Nb6Mn6BeGeSi2As2 (P3, trigonal), double counting: fixed, bands: r2scan, kelvin: 600 | r2SCAN+DMFT at 600 K with a fixed double counting | magnetic ions' share of the states at the poorer edge of the gap by DMFT, taken as 0 if there is no gap or a wide band sets it: 0.00 %